We ran B3LYP-D4/C-PCM on the second transition state in the aqueous cleavage of the Si-Ge bond of Si(OSiH3)2(GeH3)-GeH3 (a cluster model of SiGe under its native oxide) by OH⁻ (3 further explicit waters, etchant at 1 mol/L, associative path; at this point: Si-Ge breaks) and found that its Si(central)–Ge(leaving) bond length is 2.817 Å and its modulus of the imaginary frequency ω_i is 64 cm⁻¹. When the second transition state in the aqueous oxidation of the Si-Ge bond of Si(OSiH3)3-GeH3 (a cluster model of SiGe under its native oxide) by peracetic acid (3 further explicit waters, etchant at 1 mol/L, multistep oxidation; at this point: Ge-O forms, Si-Ge breaks, O-O breaks and 2 H transfers) is calculated with B3LYP-D4/C-PCM, the Si(central)–Ge(leaving) bond length is 2.478 Å and the modulus of the imaginary frequency ω_i is 378 cm⁻¹. When the second transition state in the aqueous cleavage of the Si-Ge bond of Si(OSiH3)3-GeH3 (a cluster model of SiGe under its native oxide) by F⁻ (3 further explicit waters, etchant at 1 mol/L, associative path; at this point: Si-Ge breaks) is calculated with B3LYP-D4/C-PCM, the Si(central)–Ge(leaving) bond length is 2.928 Å and the modulus of the imaginary frequency ω_i is 88 cm⁻¹. When TS2 for aqueous Si–Ge hydrolysis of Si(SiH3)2(OH)-GeH3 (SiGe cluster model) by H2O (3 further explicit waters, in pure water, direct path with no adduct; at this point: H transfer) is calculated with B3LYP-D4/C-PCM, the Si(central)–Ge(leaving) bond length is 4.154 Å and the modulus of the imaginary frequency ω_i is 853 cm⁻¹. We ran B3LYP-D4/C-PCM on the fourth transition state in the aqueous cleavage of the Si-Ge bond of SiH(GeH3)F-GeH3 (a cluster model of SiGe) by F⁻ (3 further explicit waters, etchant at 1 mol/L, associative path; at this point: H transfer) and found that its Si(central)–Ge(leaving) bond length is 4.275 Å and its modulus of the imaginary frequency ω_i is 1165 cm⁻¹. We ran B3LYP-D4/C-PCM on the first transition state in the aqueous oxidation of the Si-Ge bond of SiH(GeH3)2-GeH3 (a cluster model of SiGe) by peracetic acid (3 further explicit waters, etchant at 1 mol/L, multistep oxidation; at this point: Si-O forms and 2 H transfers) and found that its Si(central)–Ge(leaving) bond length is 2.404 Å, its modulus of the imaginary frequency ω_i is 80 cm⁻¹, its internuclear distance of the nascent Si–O bond is 2.117 Å and its ∠(forming bond, bond to LG) is 80 degrees. We ran B3LYP-D4/C-PCM on the fourth transition state in the aqueous cleavage of the Si-Ge bond of Si(OSiH3)2(GeH3)-GeH3 (a cluster model of SiGe under its native oxide) by F⁻ (3 further explicit waters, etchant at 1 mol/L, associative path; at this point: H transfer) and found that its Si(central)–Ge(leaving) bond length is 4.190 Å and its modulus of the imaginary frequency ω_i is 1119 cm⁻¹. When the first reaction intermediate formed when H3PO4 breaks the Si-Ge bond of Si(GeH3)(OH)2-GeH3 (a model cluster for SiGe) in water (3 further explicit waters, etchant at 1 mol/L, associative path; at this point: adduct) is calculated with B3LYP-D4/C-PCM, the Si(central)–Ge(leaving) bond length is 2.410 Å. We ran B3LYP-D4/C-PCM on the first intermediate in the aqueous oxidation of the Si-Ge bond of Si(GeH3)2(OH)-GeH3 (a cluster model of SiGe) by H2O2 (3 further explicit waters, etchant at 1 mol/L, multistep oxidation; at this point: adduct) and found that its Si(central)–Ge(leaving) bond length is 2.418 Å. When the first activated complex in the rupture of the Si-Ge bond of the SiGe model cluster Si(OH)3-GeH3 by the F⁻ anion in aqueous medium (3 further explicit waters, etchant at 1 mol/L, associative path; at this point: Si-F forms) is calculated with B3LYP-D4/C-PCM, the Si(central)–Ge(leaving) bond length is 2.388 Å, the modulus of the imaginary frequency ω_i is 111 cm⁻¹, the internuclear distance of the nascent Si–F bond is 2.139 Å and the ∠(forming bond, bond to LG) is 80 degrees. We ran B3LYP-D4/C-PCM on the first intermediate in the aqueous cleavage of the Si-Ge bond of SiH(GeH3)(SiH3)-GeH3 (a cluster model of SiGe) by F⁻ (3 further explicit waters, etchant at 1 mol/L, associative path; at this point: adduct) and found that its Si(central)–Ge(leaving) bond length is 2.393 Å, its Si-F bond length (entering group) is 1.921 Å and its new bond–leaving group bond angle is 91 degrees. When the first reaction intermediate formed when HF breaks the Si-Ge bond of SiH(GeH3)(SiH3)-GeH3 (a model cluster for SiGe) in water (3 further explicit waters, etchant at 1 mol/L, associative path; at this point: adduct) is calculated with B3LYP-D4/C-PCM, the Si(central)–Ge(leaving) bond length is 2.392 Å, the Si-F bond length (entering group) is 1.878 Å and the new bond–leaving group bond angle is 92 degrees.